Formula & Symmetry & System & Theory & Calculated bandgap energy [eV] \\
\hline
NpOs2Si2 & I4/mmm, No. 139 & - & r2SCAN & 0.0 \\
HfTiB4 & I-4m2, No. 119 & (100) face, 6.4 Å thick film & HSE06 & 0.0 \\
Na2CrF4 & P21/c, No. 14 & (010) face, 18.7 Å thick film & r²SCAN+rVV10 & 1.7 \\
PtS2Cl2 & C2/m, No. 12 & two-dimensional crystal, 4L & HISS & 1.8 \\
Fe5Si & P-3m1, No. 164 & (11-20) face, 3.9 Å thick film & r2SCAN & 0.0 \\
TiIr2Ga & I4/mmm, No. 139 & (100) face, 4.1 Å thick film & r²SCAN+SOC & 0.0 \\
half-Heusler ErAuSn & - & - & r²SCAN+SOC & 0.0 \\
Fe5Pt3PdNi & P4mm, No. 99 & - & PBEsol+DMFT & 0.0 \\
CaRuCuSi2 & I-4m2, No. 119 & (100) face, 9.9 Å thick film & HSE06 & 0.0 \\
Hf2Mo3Si4 & P21/c, No. 14 & (100) face, 12.5 Å thick film & WC & 0.0 \\
La2NiS & Cmcm, No. 63 & (001) face, 6.2 Å thick film & HSE06 & 0.0 \\
Hf3Si & - & (111) surface slab, ~7 Å thick, outermost Hf replaced by Ni & HSE06 & 0.0 \\
CsBH4 & F-43m, No. 216 & (001) face, 10.8 Å thick film & HISS & 7.2 \\
PdPt2NiGe2 & P3m1, No. 156 & (11-20) face, 4.0 Å thick film & PBEsol & 0.0 \\
CsCl2 & C2/m, No. 12 & (010) face, 4.7 Å thick film & HSE03 & 3.4 \\
Ti2W2CN & I-4m2, No. 119 & (100) face, 8.4 Å thick film & HSE06 & 0.0 \\